Crystal & Symmetry & Theory & Result \\
\hline
RaGdCuTe3 & Cmcm & r2SCAN+rVV10 & field gradient Vzz (Ra) 2.52 ×10²¹ V/m²; field gradient's asymmetry (Ra) 0.09; field gradient Vzz (Gd) -2.19 ×10²¹ V/m²; field gradient's asymmetry (Gd) 0.48; quadrupole coupling size (Gd) 67.1 MHz; highest NQR line (Gd) 34.8 MHz \\
NaBaAlS3 & Pnma & DFT (r2SCAN) & field gradient Vzz (Ba) -6.93 ×10²¹ V/m²; field gradient's asymmetry (Ba) 0.98; quadrupole coupling size (Ba) 39.5 MHz; highest NQR line (Ba) 22.7 MHz \\
CrNi5Ir2 & Pbam & DFT (r2SCAN) & field gradient Vzz (Cr) 4.28 ×10²¹ V/m²; field gradient's asymmetry (Cr) 0.31; quadrupole coupling size (Cr) 15.5 MHz; highest NQR line (Cr) 7.88 MHz \\
Zr2AgIn2 & C2/m & DFT (r2SCAN) & field gradient Vzz (Ag) 3.16 ×10²¹ V/m²; field gradient's asymmetry (Ag) 0.50 \\
BaICl & Pnma & r2SCAN+rVV10 & field gradient Vzz (Ba) 2.20 ×10²¹ V/m²; field gradient's asymmetry (Ba) 0.45; quadrupole coupling size (Ba) 12.5 MHz; highest NQR line (Ba) 6.47 MHz; field gradient Vzz (I) -7.10 ×10²¹ V/m²; field gradient's asymmetry (I) 0.01 \\
Ta4Ga2CN & P-3m1 & DFT (r2SCAN) & field gradient Vzz (N) -0.31 ×10²¹ V/m²; field gradient's asymmetry (N) 0.00; quadrupole coupling size (N) 0.151 MHz; highest NQR line (N) 0.113 MHz \\
AgBr4Cl & P-1 & r2SCAN+rVV10 & field gradient Vzz (Ag) 1.89 ×10²¹ V/m²; field gradient's asymmetry (Ag) 0.91; field gradient Vzz (Cl) 28.7 ×10²¹ V/m²; field gradient's asymmetry (Cl) 0.58; quadrupole coupling size (Cl) 56.7 MHz; highest NQR line (Cl) 29.9 MHz \\
K2TlGeBr5 & Cmc21 & r2SCAN+rVV10 & field gradient Vzz (Tl) 8.48 ×10²¹ V/m²; field gradient's asymmetry (Tl) 0.23; field gradient Vzz (Ge) -4.23 ×10²¹ V/m²; field gradient's asymmetry (Ge) 0.86; quadrupole coupling size (Ge) 20.1 MHz; highest NQR line (Ge) 3.13 MHz \\
YAu2Si & Cmcm & DFT (r2SCAN) & field gradient Vzz (Y) -1.81 ×10²¹ V/m²; field gradient's asymmetry (Y) 0.88; field gradient Vzz (Si) 2.60 ×10²¹ V/m²; field gradient's asymmetry (Si) 0.89 \\
Ba2Pd12P7 & P-3 & DFT (r2SCAN) & field gradient Vzz (Ba) 1.85 ×10²¹ V/m²; field gradient's asymmetry (Ba) 0.00; quadrupole coupling size (Ba) 10.5 MHz; highest NQR line (Ba) 5.27 MHz \\
YMnCoP2 & I-4m2 & DFT (r2SCAN) & field gradient Vzz (Co) -1.26 ×10²¹ V/m²; field gradient's asymmetry (Co) 0.00; quadrupole coupling size (Co) 12.8 MHz; highest NQR line (Co) 2.75 MHz; field gradient Vzz (P) 5.18 ×10²¹ V/m²; field gradient's asymmetry (P) 0.53 \\
KTl2SnBr6 & P21/c & r2SCAN+rVV10 & field gradient Vzz (K) 1.03 ×10²¹ V/m²; field gradient's asymmetry (K) 0.24; quadrupole coupling size (K) 1.50 MHz; highest NQR line (K) 0.756 MHz; field gradient Vzz (Tl) -4.75 ×10²¹ V/m²; field gradient's asymmetry (Tl) 0.91 \\